CaSnS3 in R-3, at 600 K
functional: r²SCAN
phonon frequency at which cumulative κ<sub>lat</sub> reaches 50% of the total: 41 cm⁻¹
phonon frequency at which cumulative κ<sub>lat</sub> reaches 90% of the total: 133 cm⁻¹

α-divanadium carbide, 300 K
functional: r²SCAN
phonon frequency at which cumulative κ<sub>lat</sub> reaches 50% of the total: 150 cm⁻¹
phonon frequency at which cumulative κ<sub>lat</sub> reaches 90% of the total: 251 cm⁻¹

In<sub>3</sub>AsSe<sub>3</sub> in Cm, No. 8, 600 K
functional: r²SCAN+rVV10
phonon frequency at which cumulative κ<sub>lat</sub> reaches 50% of the total: 35 cm⁻¹
phonon frequency at which cumulative κ<sub>lat</sub> reaches 90% of the total: 75 cm⁻¹

In4Se3 in Pnnm, at 300 K
functional: r²SCAN+rVV10
phonon frequency at which cumulative κ<sub>lat</sub> reaches 50% of the total: 22 cm⁻¹
phonon frequency at which cumulative κ<sub>lat</sub> reaches 90% of the total: 68 cm⁻¹

Dy2O2(CN2) in P-3m1, at 600 K
functional: r²SCAN
phonon frequency at which cumulative κ<sub>lat</sub> reaches 50% of the total: 77 cm⁻¹
phonon frequency at which cumulative κ<sub>lat</sub> reaches 90% of the total: 171 cm⁻¹

sulvanite-type Cu3VTe4 in P-43m, at 300 K
functional: r²SCAN+rVV10
phonon frequency at which cumulative κ<sub>lat</sub> reaches 50% of the total: 34 cm⁻¹
phonon frequency at which cumulative κ<sub>lat</sub> reaches 90% of the total: 67 cm⁻¹

BaGeP2 in I-42d, at 600 K
functional: r²SCAN+rVV10
phonon frequency at which cumulative κ<sub>lat</sub> reaches 50% of the total: 40 cm⁻¹
phonon frequency at which cumulative κ<sub>lat</sub> reaches 90% of the total: 124 cm⁻¹

Zn<sub>2</sub>VN<sub>3</sub> in Cmc2<sub>1</sub>, No. 36, 300 K
functional: r²SCAN
phonon frequency at which cumulative κ<sub>lat</sub> reaches 50% of the total: 59 cm⁻¹
phonon frequency at which cumulative κ<sub>lat</sub> reaches 90% of the total: 109 cm⁻¹

Cs3MnO3 in P-1, at 300 K
functional: r²SCAN+U
phonon frequency at which cumulative κ<sub>lat</sub> reaches 50% of the total: 33 cm⁻¹
phonon frequency at which cumulative κ<sub>lat</sub> reaches 90% of the total: 317 cm⁻¹

Lu3AlO6 in Cmc21, at 600 K
functional: r²SCAN
phonon frequency at which cumulative κ<sub>lat</sub> reaches 50% of the total: 56 cm⁻¹
phonon frequency at which cumulative κ<sub>lat</sub> reaches 90% of the total: 259 cm⁻¹

HgCd<sub>3</sub>O<sub>4</sub> in Pmn2<sub>1</sub>, No. 31, 300 K
functional: r²SCAN
phonon frequency at which cumulative κ<sub>lat</sub> reaches 50% of the total: 65 cm⁻¹
phonon frequency at which cumulative κ<sub>lat</sub> reaches 90% of the total: 150 cm⁻¹

LaCuO2 in P63/mmc, at 300 K
functional: r²SCAN
phonon frequency at which cumulative κ<sub>lat</sub> reaches 50% of the total: 42 cm⁻¹
phonon frequency at which cumulative κ<sub>lat</sub> reaches 90% of the total: 101 cm⁻¹

spinel cobalt(II,III) oxide, 300 K
functional: r²SCAN+U
phonon frequency at which cumulative κ<sub>lat</sub> reaches 50% of the total: 98 cm⁻¹
phonon frequency at which cumulative κ<sub>lat</sub> reaches 90% of the total: 258 cm⁻¹

LaIn(AsO<sub>4</sub>)<sub>2</sub> in I-4, No. 82, 300 K
functional: r²SCAN
phonon frequency at which cumulative κ<sub>lat</sub> reaches 50% of the total: 68 cm⁻¹
phonon frequency at which cumulative κ<sub>lat</sub> reaches 90% of the total: 313 cm⁻¹

LaGeSbO<sub>6</sub> in P312, No. 149, 300 K
functional: r²SCAN
phonon frequency at which cumulative κ<sub>lat</sub> reaches 50% of the total: 72 cm⁻¹
phonon frequency at which cumulative κ<sub>lat</sub> reaches 90% of the total: 229 cm⁻¹

MgNbOsAl in F-43m, No. 216, 600 K
functional: r²SCAN
phonon frequency at which cumulative κ<sub>lat</sub> reaches 50% of the total: 80 cm⁻¹
phonon frequency at which cumulative κ<sub>lat</sub> reaches 90% of the total: 156 cm⁻¹

GaCr5Se8 in F-43m, at 600 K
functional: r²SCAN
phonon frequency at which cumulative κ<sub>lat</sub> reaches 50% of the total: 46 cm⁻¹
phonon frequency at which cumulative κ<sub>lat</sub> reaches 90% of the total: 105 cm⁻¹

B2SO6 in Ibam, at 300 K
functional: r²SCAN
phonon frequency at which cumulative κ<sub>lat</sub> reaches 50% of the total: 113 cm⁻¹
phonon frequency at which cumulative κ<sub>lat</sub> reaches 90% of the total: 328 cm⁻¹

PbIn<sub>2</sub>S<sub>4</sub> in Pnma, No. 62, 300 K
functional: r²SCAN
phonon frequency at which cumulative κ<sub>lat</sub> reaches 50% of the total: 41 cm⁻¹
phonon frequency at which cumulative κ<sub>lat</sub> reaches 90% of the total: 146 cm⁻¹

YBi(PO<sub>4</sub>)<sub>2</sub> in I-4m2, No. 119, 300 K
functional: r²SCAN
phonon frequency at which cumulative κ<sub>lat</sub> reaches 50% of the total: 63 cm⁻¹
phonon frequency at which cumulative κ<sub>lat</sub> reaches 90% of the total: 209 cm⁻¹

Ca<sub>2</sub>PdNbO<sub>6</sub> in P2<sub>1</sub>/m, No. 11, 300 K
functional: r²SCAN
phonon frequency at which cumulative κ<sub>lat</sub> reaches 50% of the total: 76 cm⁻¹
phonon frequency at which cumulative κ<sub>lat</sub> reaches 90% of the total: 232 cm⁻¹

RhPSe in P213, at 600 K
functional: r²SCAN
phonon frequency at which cumulative κ<sub>lat</sub> reaches 50% of the total: 93 cm⁻¹
phonon frequency at which cumulative κ<sub>lat</sub> reaches 90% of the total: 159 cm⁻¹

CaLa<sub>2</sub>HfO<sub>6</sub> in P2<sub>1</sub>/c, No. 14, 300 K
functional: r²SCAN
phonon frequency at which cumulative κ<sub>lat</sub> reaches 50% of the total: 46 cm⁻¹
phonon frequency at which cumulative κ<sub>lat</sub> reaches 90% of the total: 167 cm⁻¹

Ba<sub>5</sub>Bi<sub>2</sub>O<sub>10</sub> in Cc, No. 9, 300 K
functional: r²SCAN
phonon frequency at which cumulative κ<sub>lat</sub> reaches 50% of the total: 28 cm⁻¹
phonon frequency at which cumulative κ<sub>lat</sub> reaches 90% of the total: 346 cm⁻¹

HfZr<sub>2</sub>Se<sub>6</sub> in P-3m1, No. 164, 300 K
functional: r²SCAN+rVV10
phonon frequency at which cumulative κ<sub>lat</sub> reaches 50% of the total: 47 cm⁻¹
phonon frequency at which cumulative κ<sub>lat</sub> reaches 90% of the total: 115 cm⁻¹

cubic barium stannate in Pm-3m, No. 221, 300 K
functional: r²SCAN
phonon frequency at which cumulative κ<sub>lat</sub> reaches 50% of the total: 90 cm⁻¹
phonon frequency at which cumulative κ<sub>lat</sub> reaches 90% of the total: 263 cm⁻¹

Sr<sub>3</sub>BN<sub>3</sub> in P4/mmm, No. 123, 600 K
functional: r²SCAN
phonon frequency at which cumulative κ<sub>lat</sub> reaches 50% of the total: 75 cm⁻¹
phonon frequency at which cumulative κ<sub>lat</sub> reaches 90% of the total: 255 cm⁻¹

kusachiite (copper bismuth oxide), 300 K
functional: r²SCAN
phonon frequency at which cumulative κ<sub>lat</sub> reaches 50% of the total: 35 cm⁻¹
phonon frequency at which cumulative κ<sub>lat</sub> reaches 90% of the total: 101 cm⁻¹

ZnMnSnO4 in P4122, at 300 K
functional: r²SCAN+U
phonon frequency at which cumulative κ<sub>lat</sub> reaches 50% of the total: 49 cm⁻¹
phonon frequency at which cumulative κ<sub>lat</sub> reaches 90% of the total: 95 cm⁻¹

SrGeSeO6 in P312, at 600 K
functional: r²SCAN
phonon frequency at which cumulative κ<sub>lat</sub> reaches 50% of the total: 87 cm⁻¹
phonon frequency at which cumulative κ<sub>lat</sub> reaches 90% of the total: 294 cm⁻¹

Ir<sub>3</sub>Sn<sub>7</sub> in Im-3m, No. 229, 300 K
functional: r²SCAN
phonon frequency at which cumulative κ<sub>lat</sub> reaches 50% of the total: 46 cm⁻¹
phonon frequency at which cumulative κ<sub>lat</sub> reaches 90% of the total: 110 cm⁻¹

BaMg<sub>2</sub>BiSb in P3m1, No. 156, 600 K
functional: r²SCAN+rVV10
phonon frequency at which cumulative κ<sub>lat</sub> reaches 50% of the total: 44 cm⁻¹
phonon frequency at which cumulative κ<sub>lat</sub> reaches 90% of the total: 78 cm⁻¹